Simulation summary

Calculations on an F atom (bonded to Mo, and to Hf of the surface) of intact adsorbed MoF6 on amorphous HfO2 surface with OH at an areal density of 6.7 nm⁻² (θ = 0.84 nm⁻²) with PBEsol ΔSCF on r²SCAN+rVV10 geometries (remark: its lab check passed, but had no case like this; one small patch, and a learned potential made the glass; partly dissociated, with a bond stretched by over 18%; a bond of the surface opens) yield a F 1s core-level binding energy (CLBE, from the surface's pre-adsorption vacuum level, aligned to one measured peak) of 689.05 eV.

With r²SCAN on PBEsol geometries, we obtain for B atoms randomly occupying interstitial sites in cubic Ta in Im-3m, cubic (defect-to-lattice-site ratio 3.0:100) an estimated relative weight of Ta states in the Fermi-level PDOS of 100 % and an estimated relative weight of B states in the Fermi-level PDOS of 0.0 %.

Calculations on nitrogen substituting for oxygen in amorphous InGaZnO4 (on a threefold-coordinated O site with In neighbors at 2.05, 2.06 and 2.12 Å in the pristine host) with r²SCAN (remark: a learned potential made the glass; not checked against measurements, and a related check on crystals missed; a single hole may be bound too weakly; one site in one model; includes a lasting rearrangement of the glass) yield an effective U of the defect of 0.81 eV.

With transition-state theory on HSE06-D3(BJ)//r²SCAN+rVV10, we obtain for the reaction [C7H5O2]* + Ru(EtCp)2 → EtCp* + [C7H5O2]Ru(EtCp) (Ru(EtCp)2 = bis(ethylcyclopentadienyl)ruthenium) at a full inhibitor layer of benzoic acid (bound by PhCOOH + NH2* → C7H5O2* + NH3; 4.3 per nm²), less one molecule per cell, on amorphous Si3N4 with 4.3×10¹⁴ cm⁻² NH2 and 4.3×10¹⁴ cm⁻² NH (10 Pa gas pressure, 1.16 nm² cell) (remark: not checked against measurements; from a constrained structure, not a true saddle; its edge-sharing tetrahedra may be unusually reactive; one patch of a glass that a learned potential made; the slab has a lower form; with estimated vibrations) a log10(k/s⁻¹) from the adsorbed state at 250 °C of -56.5.

With HSE06-D3(BJ)//r²SCAN+rVV10 with a ωB97M-V cluster correction, we obtain for the etch step (*O)3SiCl + HCl(g) → (*O)2SiCl2 + *OH (HCl breaking the Si-O back bond) on α-cristobalite SiO2(101) surface with 4.9 single silanols/nm² (1.63 nm² surface cell) (remark: r2SCAN+rVV10 missed its lab check on barriers) a ΔE‡ relative to the adsorbed reactants of 1.76 eV, a relative TS energy (separated reactants = 0) of 1.41 eV and a reverse barrier of 0.49 eV.

With HSE06 ΔSCF, we obtain for an O atom (bonded to 2 Hf at 2.03 to 2.07 Å and 1 La at 2.27 Å; bonded to the added La; 2.0 Å into the monoclinic HfO2 from the interface) at an O vacancy with 2 La in place of 2 Hf beside it (charge -2; 1.0 Å into the monoclinic HfO2 from the interface) in a stack of monoclinic HfO2(001) on amorphous SiO2 (remark: atoms' shifts narrowly missed their lab check; one small model of the interface; includes a wider rearrangement of the stack) an O 1s binding energy shift with respect to the same atom without the defect of -0.67 eV.

Calculations on chd adsorbed on Al-terminated RuAl(100) (chd: 1,3-cyclohexadiene) with RPBE//rev-vdW-DF2 (remark: the same calculation in rev-vdW-DF2 missed its lab check) yield an adsorption energy, with more negative values meaning stronger binding of -0.72 eV and a formation energy referenced to gas-phase CH4 and H2 of 6.54 eV.

With HSE, we obtain for the F interstitial adjacent to the F interstitial in bixbyite In2O3 in Ia-3, cubic (charge -1, spin 1/2, about C1 symmetry, nucleus: In with 6 O at 2.12 to 2.26 Å, 2.26 Å from the atom with the most spin) (remark: the isotropic part lacks core polarization) a ¹¹⁵In hyperfine A-tensor eigenvalue with the smallest absolute value of -58.4 MHz, an intermediate-magnitude principal value of the ¹¹⁵In hyperfine tensor of -59.0 MHz and a largest-magnitude principal value of the ¹¹⁵In hyperfine tensor of -64.8 MHz.

Calculations on an O vacancy near the interface of amorphous Al2O3 on amorphous InGaZn4O7 (3.8 Å into the amorphous InGaZn4O7 from interface 2, at a site bonded to 1 Ga + 1 In + 1 Zn) with r²SCAN (remark: one site in one model; the defect moves or rebonds away from this site; a nearby site is lower; a lower state of another sort isn't counted; not converged with the cell's size; a lower structure may be missing; the same calculation in HSE06 missed its lab check) yield a spacing of the (q/q−1) and (q+1/q) charge transition levels, U_eff = ε(q/q−1) − ε(q+1/q), at q = +1 of -0.31 eV.

With r²SCAN-D4/SMD//B3LYP-D4 with no outer waters and a literature proton hydration energy, we obtain for the aqueous equilibrium [Si(H2SiO4)(OH)3]⁻ ⇌ [SiO(H2SiO4)(OH)2]²⁻ + H⁺ (ligand, in any protonation state: silicate) (remark: the same calculation in ωB97M-V/SMD missed its lab check; the method's mean absolute error on like measurements is 4.0 log units) a pKa (25 °C) of 16.8.

Calculations on a free-standing (100) film of 6 cation layers cut from polar orthorhombic (Pca21) ZrO2 (polar axis c, at -1.5% biaxial strain, bare) with r²SCAN+rVV10 (remark: not checked against measurements) yield a fraction of the bulk polar displacement present at the slab centre, along the bulk polar direction of 81 %, an absolute in-plane polar displacement of the cations with respect to the anions at mid-film of 0.257 Å and an absolute value of the out-of-plane polar displacement u_OOP (cations relative to anions, slab centre) of 0.000 Å.

With HSE06-D3//r²SCAN+rVV10, we obtain for octafluorocyclobutane adsorbed on hydroxylated α-Al2O3(0001), with 15.3 bridging OH per nm² (coverage 0.73 per nm², intact) (remark: not checked against measurements) an Ead (negative values indicate attraction to the surface) of -0.36 eV.